DFT results

## ZrSi$_2$ (Cmcm), free-standing wire, 0.59 nm across and running along [100],, 6 atoms/cell, cell formula Zr$_2$Si$_4$
RPBE on rescaled r2SCAN geometries results
g(E$_F$), electronic density of states per atom at the Fermi level: 0.750 states/(eV atom)

## Pt$_2$Al$_3$ (P$\bar{3}$m1), free-standing wire, 0.76 nm across and running along [2$\bar{1}$$\bar{1}$0],, 12 atoms/cell, cell formula Al$_7$Pt$_5$
RPBE on rescaled r2SCAN geometries results
g(E$_F$), electronic density of states per atom at the Fermi level: 0.500 states/(eV atom)

## Ta2N (P-3m1), free-standing 1.78 nm thick (10-10) film, 20 atomic layers, both faces Ta-terminated and cut 0.89 Å above the next Ta layer
PBEsol + non-self-consistent spin-orbit coupling on rescaled r2SCAN geometries results
remark: functionals differ widely on its moments
g(E$_F$), electronic density of states per atom at the Fermi level: 0.569 states/(eV atom)

## WC (P$\bar{6}$m2), Cu randomly substituted for W, defect-to-lattice-site ratio 11.8:100, corresponding to 24% of the tungsten positions
GGA-PBEsol results
g(E$_F$), electronic density of states per atom at the Fermi level: 0.32 states/(eV atom)